Calculated properties

HSE06 predicts that Ga3Al4P6As (R3m) (+2.4% biaxial strain in the (0001) plane) has a computed band gap E_g of 2.01 eV.
r²SCAN+rVV10 predicts that C9H5N (P-1) ((001) in-plane biaxial strain of +1.5%) has a computed band gap E_g of 3.07 eV.
HSE06+D3 predicts that C6H5BrN2 (P-1) (at 4 GPa) has a computed band gap E_g of 2.81 eV.
r2SCAN gives Ta5V3 (P4/mmm) ((001) in-plane biaxial strain of +1%) a computed band gap E_g of 0.00 eV.
HSE06 gives SnCu6 (R-3m) (fixed Cu6Ge cell) a computed band gap E_g of 0.00 eV.
HISS gives Sn3Zn6In2Sr4Ge5 (Fmm2) ((001) in-plane biaxial strain of -1.5%) a computed band gap E_g of 0.00 eV.
PBEsol+DMFT gives NiYS3 (Pnma) ((001) in-plane biaxial strain of -1%) a computed band gap E_g of 0.00 eV.
vdW-DF2 gives PtSn2NbTe8 (P3m1) a computed band gap E_g of 0.00 eV.
LDA gives FeNi2Ge (Fm-3m) a computed band gap E_g of 0.00 eV.
r2SCAN predicts that GeSi2O6 (C222) ((001) in-plane biaxial strain of +0.8%) has a computed band gap E_g of 5.33 eV.
r2SCAN gives AuAgNa2Se2 (P-6m2) a computed band gap E_g of 0.00 eV.
optB88-vdW gives B1 CdO (-4.5% [001] uniaxial strain, lateral dimensions fixed) a computed band gap E_g of 0.00 eV. As measured, unstrained CdO (Fm-3m) has an optical gap of 2.1 eV (mostly optical values, may exceed electronic gap).
HSE06 predicts that InAlLa2O6 (R-3) (fixed La2ScAlO6 cell) has a computed band gap E_g of 6.27 eV.
r2SCAN predicts that AlTaGe (Cmcm) (fixed HfAlGe cell) has a computed band gap E_g of 0.00 eV.
optB88-vdW gives W3TaSe8 (Pmm2) a computed band gap E_g of 0.00 eV.
LDA predicts that Hf3Ba4S10 (I4/mmm) (+1.2% shear deformation between [100] and [001]) has a computed band gap E_g of 0.41 eV.